VKP2S7 (No. 5) by r2SCAN and HSE06 → static dielectric constant 12
melilite-type ZnBa2Ge2OS6 by DFT-r2SCAN → static dielectric constant 8
FeCuLa2O6 (No. 14) by r2SCAN+U and HSE06 → static dielectric constant 29
Ag2Co3P4O14 (No. 2) by r2SCAN+U and HSE06 → static dielectric constant 9